Calculated properties

When hexagonal tungsten mononitride [No. 186] is calculated with GGA-PBEsol, the density of states within about 0.2 eV of the Fermi level is 0.668 states/eV per atom and the mean Fermi velocity is 3.991 10⁵ m/s.

We ran DFT-LDA on Al3B5N8 [Pmm2] (at 3 GPa) and found that its calculated smallest direct gap is 2.825 eV.

We ran PBE+U on Sr3ScMnO6 [C2/c] and found that its energy of formation is -3.09 eV/atom.

When tetragonal distrontium rhodate [No. 139] is calculated with GGA-PBE, the density of states within about 0.2 eV of the Fermi level is 0.489 states/eV per atom, the spin polarisation near the Fermi level is -29.76 % and the largest spin moment on one atom is 0.526 μB.

When trigonal ordered In₀.₅Ga₀.₅As [No. 156] (lattice parameters set to InGaSb₂ values) is calculated with PBE0, the calculated band gap is 0.00 eV. As measured, In0.5Ga0.5As (alloy, F-43m) has a band gap of 0.72 eV (polycrystal, 300 K, direct, n = 5e16 to 2.5e18 cm-3, photoconductivity).

When Sc2InAlN4 [C2/m] (+1.6% uniaxial strain along [100]) is calculated with GGA-PBE, the lowest optical phonon at the zone centre (negative if imaginary) is 133.2 cm⁻¹.

When LiNd2AgBi4 [P-4m2] is calculated with PET-OMat-S (machine-learned potential), the lowest optical phonon at the zone centre (negative if imaginary) is 39.30 cm⁻¹.

When B1 silver bromide is calculated with GGA-PBEsol, the calculated band gap is 0.50 eV. In the lab, AgBr (Fm-3m) shows a band gap of 2.8 eV (probably optical gap).

When Ga2B2N3As [Pmm2] (at 2 GPa) is calculated with GW (G0W0 from PBE), the calculated smallest direct gap is 2.314 eV.

We ran GGA-PBEsol on monoclinic Hf₃ZrC₂N₂ [No. 6] (-0.5% uniaxial strain parallel to [001]) and found that its density of states within about 0.2 eV of the Fermi level is 0.246 states/eV per atom, its energy relative to the unstrained cell is 0.424 meV/atom and its uniaxial stress, positive in tension is -2.259 GPa.

We ran r²SCAN on tetragonal PbSnTi₂O₆ [No. 123] and found that its hole mass (harmonic mean over directions) is 0.377 m_e.

When orthorhombic Y₃Al₅N₈ [No. 35] is calculated with TPSS, the calculated band gap is 1.17 eV.